Calculated properties

r2SCAN+rVV10 gives a top Hf atom (originally bonded to 5 F and 1 O) carrying 3 hfac (the surface has 3 F fewer) on a-HfO<sub>2</sub> with an areal fluorine density of 6.7×10¹⁴ cm⁻² (lateral cell area of 1.19 nm²) (remark: a state may be metastable; crowded by its periodic images; one patch of a glass that a learned potential made; the surface is metastable, as it has a lower form) a Bader charge on Hf of 2.83 e, a total Bader charge of the ligands of -2.32 e, an outward shift of the Hf atom of 0.39 Å, a shortest Hf–surface bond length of 1.94 Å and a residual coordination number of the Hf atom to the surface of 4.